First-principles data

Compound; Space group; Case; Functional; Remark; Result
diamond (carbon); -; interstitial fluorine (Fᵢ) diffusion, path: the lowest for long-range travel, charge +1; PBEsol; "a change of spin could lower the barrier; the same calculation in r2SCAN missed its lab check"; "migration volume (positive if pressure raises the barrier) 1.5 Å^3; rate of change of the diffusion barrier with equibiaxial tensile strain in the (001) plane, lowest value over orientations -159 meV/%; dE_m/dε for in-plane biaxial strain, (001) plane (ε > 0 in tension, max. over orientations) 90 meV/%; lowest (signed) strain coefficient of the migration energy among orientations, under uniaxial tension along [110] -94 meV/%; max. dE_m/dε over orientations (uniaxial stress ∥ [110], tensile ε > 0) 184 meV/%"
fluorite-type CoSi2; Fm-3m; Zr migration by the vacancy mechanism, path: the lowest for long-range travel, on Co's site, paired with a vacancy of Co; RPBE; "a rival form or path lies close; not checked against measurements"; "migration volume (positive if pressure raises the barrier) 2.3 Å^3; rate of change of the diffusion barrier with equibiaxial tensile strain in the (001) plane, lowest value over orientations -76 meV/%; dE_m/dε for in-plane biaxial strain, (001) plane (ε > 0 in tension, max. over orientations) 44 meV/%; lowest (signed) strain coefficient of the migration energy among orientations, under uniaxial tension along [100] -44 meV/%; max. dE_m/dε over orientations (uniaxial stress ∥ [100], tensile ε > 0) 30 meV/%"
hcp ruthenium; -; interstitial nitrogen (Nᵢ) diffusion, path: the lowest for long-range travel along one line; r2SCAN; "a rival form or path lies close; the same calculation in PBEsol missed its lab check"; "migration volume (positive if pressure raises the barrier) 2.1 Å^3; biaxial strain sensitivity of the activation energy for migration, (001) plane, tension positive -227 meV/%; strain derivative of the migration barrier for uniaxial stress along [100] (tensile strain positive) -84 meV/%"
hcp Co; P63/mmc; Ti migration by the vacancy mechanism, path: the lowest for long-range travel, on Co's site, paired with a vacancy of Co; RPBE; "a rival form or path lies close; this method missed its lab check"; "migration volume (positive if pressure raises the barrier) 2.3 Å^3; biaxial strain sensitivity of the activation energy for migration, (001) plane, tension positive -24 meV/%; lowest (signed) strain coefficient of the migration energy among orientations, under uniaxial tension along [100] -43 meV/%; max. dE_m/dε over orientations (uniaxial stress ∥ [100], tensile ε > 0) 50 meV/%"
α-aluminum; -; interstitial nitrogen (Nᵢ) diffusion, path: the lowest for long-range travel; RPBE; the same calculation in PBEsol missed its lab check; "migration volume (positive if pressure raises the barrier) -0.2 Å^3; rate of change of the diffusion barrier with equibiaxial tensile strain in the (111) plane, lowest value over orientations -11 meV/%; dE_m/dε for in-plane biaxial strain, (111) plane (ε > 0 in tension, max. over orientations) 13 meV/%; lowest (signed) strain coefficient of the migration energy among orientations, under uniaxial tension along [100] -20 meV/%; max. dE_m/dε over orientations (uniaxial stress ∥ [100], tensile ε > 0) 41 meV/%"
face-centered cubic platinum; -; platinum vacancy migration, path: a nearest-neighbour hop; RPBE; the same calculation in PBEsol missed its lab check; "migration volume (positive if pressure raises the barrier) 2.9 Å^3; rate of change of the diffusion barrier with equibiaxial tensile strain in the (111) plane, lowest value over orientations -47 meV/%; dE_m/dε for in-plane biaxial strain, (111) plane (ε > 0 in tension, max. over orientations) -14 meV/%; lowest (signed) strain coefficient of the migration energy among orientations, under uniaxial tension along [100] -83 meV/%; max. dE_m/dε over orientations (uniaxial stress ∥ [100], tensile ε > 0) 31 meV/%"
beta-Si3N4; P63/m; P migration by the vacancy mechanism, path: the lowest for long-range travel along one line, on N's site, paired with a vacancy of N, charge +1; HSE06; "a rival form or path lies close; not checked against measurements"; "migration volume (positive if pressure raises the barrier) 2.0 Å^3; biaxial strain sensitivity of the activation energy for migration, (001) plane, tension positive -52 meV/%; lowest (signed) strain coefficient of the migration energy among orientations, under uniaxial tension along [100] -152 meV/%; max. dE_m/dε over orientations (uniaxial stress ∥ [100], tensile ε > 0) 69 meV/%"
α-quartz silica; -; interstitial platinum (Ptᵢ) diffusion, path: the lowest for long-range travel along one line, charge 0; PBEsol; "a rival form or path lies close; not checked against measurements"; "migration volume (positive if pressure raises the barrier) -0.5 Å^3; biaxial strain sensitivity of the activation energy for migration, (001) plane, tension positive -10 meV/%; lowest (signed) strain coefficient of the migration energy among orientations, under uniaxial tension along [100] -16 meV/%; max. dE_m/dε over orientations (uniaxial stress ∥ [100], tensile ε > 0) 8 meV/%"
wurtzite zinc oxide; P6₃mc; interstitial fluorine (Fᵢ) diffusion, path: the lowest for long-range travel within one plane, charge -1; r2SCAN; "a rival form or path lies close; not checked against measurements"; "migration volume (positive if pressure raises the barrier) 1.4 Å^3; biaxial strain sensitivity of the activation energy for migration, (001) plane, tension positive -29 meV/%; lowest (signed) strain coefficient of the migration energy among orientations, under uniaxial tension along [100] -38 meV/%; max. dE_m/dε over orientations (uniaxial stress ∥ [100], tensile ε > 0) 21 meV/%"
HfZrO4; Pc; Al migration by the interstitial mechanism, an ordered alloy, path: the lowest for long-range travel along one line, charge +3; HSE06; "a rival form or path lies close; not checked against measurements"; "migration volume (positive if pressure raises the barrier) -2.7 Å^3; biaxial strain sensitivity of the activation energy for migration, (001) plane, tension positive 117 meV/%; strain derivative of the migration barrier for uniaxial stress along [100] (tensile strain positive) 54 meV/%"
hexagonal lanthanum oxide; -; diffusion of the Ga_{La}-V_{La} complex, path: the lowest for long-range travel within one plane, charge -3; r2SCAN; "a rival form or path lies close; not checked against measurements"; "migration volume (positive if pressure raises the barrier) 6.3 Å^3; biaxial strain sensitivity of the activation energy for migration, (001) plane, tension positive 51 meV/%; lowest (signed) strain coefficient of the migration energy among orientations, under uniaxial tension along [100] -13 meV/%; max. dE_m/dε over orientations (uniaxial stress ∥ [100], tensile ε > 0) 27 meV/%"
anatase titanium dioxide; -; diffusion of the Si_{Ti}-V_{Ti} complex, path: the lowest for long-range travel along one line, charge -4; HSE06; "a rival form or path lies close; not checked against measurements"; "migration volume (positive if pressure raises the barrier) 3.6 Å^3; biaxial strain sensitivity of the activation energy for migration, (001) plane, tension positive 184 meV/%; lowest (signed) strain coefficient of the migration energy among orientations, under uniaxial tension along [100] 60 meV/%; max. dE_m/dε over orientations (uniaxial stress ∥ [100], tensile ε > 0) 86 meV/%"
polar orthorhombic hafnium oxide; Pca2₁; interstitial gold (Auᵢ) diffusion, path: the lowest for long-range travel along one line, charge +3; r2SCAN; "a rival form or path lies close; not checked against measurements"; "migration volume (positive if pressure raises the barrier) 0.5 Å^3; biaxial strain sensitivity of the activation energy for migration, (001) plane, tension positive 83 meV/%; strain derivative of the migration barrier for uniaxial stress along [100] (tensile strain positive) 60 meV/%"
diamond-cubic Ge; Fd-3m; Ga migration by the interstitial mechanism, path: the lowest for long-range travel, charge +1; r2SCAN; this method missed its lab check; "migration volume (positive if pressure raises the barrier) 4.8 Å^3; biaxial strain sensitivity of the activation energy for migration, (001) plane, tension positive -28 meV/%; lowest (signed) strain coefficient of the migration energy among orientations, under uniaxial tension along [110] -53 meV/%; max. dE_m/dε over orientations (uniaxial stress ∥ [110], tensile ε > 0) 26 meV/%"
c-boron nitride; -; interstitial zinc (Znᵢ) diffusion, path: the lowest for long-range travel, charge +2; HSE06; "a rival form or path lies close; not checked against measurements"; "migration volume (positive if pressure raises the barrier) 1.5 Å^3; rate of change of the diffusion barrier with equibiaxial tensile strain in the (001) plane, lowest value over orientations -88 meV/%; dE_m/dε for in-plane biaxial strain, (001) plane (ε > 0 in tension, max. over orientations) -45 meV/%; lowest (signed) strain coefficient of the migration energy among orientations, under uniaxial tension along [110] -171 meV/%; max. dE_m/dε over orientations (uniaxial stress ∥ [110], tensile ε > 0) 82 meV/%"
2H-aluminum nitride; -; interstitial antimony (Sbᵢ) diffusion, path: the lowest for long-range travel within one plane, charge -1; r2SCAN; "depends on the cell's size; a rival form or path lies close; not checked against measurements"; "migration volume (positive if pressure raises the barrier) 2.5 Å^3; biaxial strain sensitivity of the activation energy for migration, (001) plane, tension positive 247 meV/%; lowest (signed) strain coefficient of the migration energy among orientations, under uniaxial tension along [100] 83 meV/%; max. dE_m/dε over orientations (uniaxial stress ∥ [100], tensile ε > 0) 99 meV/%"
α-Ti; P63/mmc; Cu migration by the vacancy mechanism, path: the lowest for long-range travel within one plane, on Ti's site, paired with a vacancy of Ti; r2SCAN; "a rival form or path lies close; the same calculation in PBEsol missed its lab check"; "migration volume (positive if pressure raises the barrier) 0.9 Å^3; biaxial strain sensitivity of the activation energy for migration, (001) plane, tension positive -75 meV/%; lowest (signed) strain coefficient of the migration energy among orientations, under uniaxial tension along [100] -48 meV/%; max. dE_m/dε over orientations (uniaxial stress ∥ [100], tensile ε > 0) 26 meV/%"
wurtzite gallium nitride; P6₃mc; interstitial tantalum (Taᵢ) diffusion, path: the lowest for long-range travel within one plane, charge +2; HSE06; "a rival form or path lies close; not checked against measurements"; migration volume (positive if pressure raises the barrier) 1.6 Å^3
3C-SiC; F-43m; N migration by the vacancy mechanism, path: the lowest for long-range travel, on C's site, paired with a vacancy of C, charge +2; HSE06; "a rival form or path lies close; the pair may not be bound; not checked against measurements"; "migration volume (positive if pressure raises the barrier) 1.9 Å^3; rate of change of the diffusion barrier with equibiaxial tensile strain in the (001) plane, lowest value over orientations -225 meV/%; dE_m/dε for in-plane biaxial strain, (001) plane (ε > 0 in tension, max. over orientations) 317 meV/%; lowest (signed) strain coefficient of the migration energy among orientations, under uniaxial tension along [110] -173 meV/%; max. dE_m/dε over orientations (uniaxial stress ∥ [110], tensile ε > 0) 192 meV/%"
bixbyite indium oxide; Ia3̄; diffusion of the Mg_{In}-V_{In} complex, path: the lowest for long-range travel, charge -4; PBEsol; "the pair may not be bound; a rival form or path lies close; not checked against measurements"; "migration volume (positive if pressure raises the barrier) 2.6 Å^3; rate of change of the diffusion barrier with equibiaxial tensile strain in the (001) plane, lowest value over orientations -99 meV/%; dE_m/dε for in-plane biaxial strain, (001) plane (ε > 0 in tension, max. over orientations) 111 meV/%; lowest (signed) strain coefficient of the migration energy among orientations, under uniaxial tension along [110] -81 meV/%; max. dE_m/dε over orientations (uniaxial stress ∥ [110], tensile ε > 0) 74 meV/%"
m-zirconia; -; interstitial gallium (Gaᵢ) diffusion, path: the lowest for long-range travel along one line, charge +1; r2SCAN; "a rival form or path lies close; not checked against measurements"; "migration volume (positive if pressure raises the barrier) 9.3 Å^3; biaxial strain sensitivity of the activation energy for migration, (001) plane, tension positive 40 meV/%; strain derivative of the migration barrier for uniaxial stress along [100] (tensile strain positive) 60 meV/%"
cubic yttrium oxide; -; diffusion of the N_{O}-V_{O} complex, path: the lowest for long-range travel, charge +1; HSE06; "a rival form or path lies close; not checked against measurements"; "migration volume (positive if pressure raises the barrier) 4.8 Å^3; rate of change of the diffusion barrier with equibiaxial tensile strain in the (001) plane, lowest value over orientations -137 meV/%; dE_m/dε for in-plane biaxial strain, (001) plane (ε > 0 in tension, max. over orientations) 2 meV/%; lowest (signed) strain coefficient of the migration energy among orientations, under uniaxial tension along [110] -81 meV/%; max. dE_m/dε over orientations (uniaxial stress ∥ [110], tensile ε > 0) 9 meV/%"
diamond cubic silicon; -; diffusion of the Ge_{Si}-V_{Si} complex, path: the lowest for long-range travel, charge 0; HSE06; "a rival form or path lies close; the same calculation in r2SCAN missed its lab check"; "migration volume (positive if pressure raises the barrier) -3.0 Å^3; biaxial strain sensitivity of the activation energy for migration, (001) plane, tension positive 23 meV/%; lowest (signed) strain coefficient of the migration energy among orientations, under uniaxial tension along [110] -54 meV/%; max. dE_m/dε over orientations (uniaxial stress ∥ [110], tensile ε > 0) 75 meV/%"
rock-salt TiN; Fm-3m; Ag migration by the vacancy mechanism, path: the lowest for long-range travel, on Ti's site, paired with a vacancy of Ti; PBEsol; "a rival form or path lies close; not checked against measurements"; "migration volume (positive if pressure raises the barrier) 5.4 Å^3; rate of change of the diffusion barrier with equibiaxial tensile strain in the (001) plane, lowest value over orientations -184 meV/%; dE_m/dε for in-plane biaxial strain, (001) plane (ε > 0 in tension, max. over orientations) -152 meV/%; lowest (signed) strain coefficient of the migration energy among orientations, under uniaxial tension along [100] -77 meV/%; max. dE_m/dε over orientations (uniaxial stress ∥ [100], tensile ε > 0) -50 meV/%"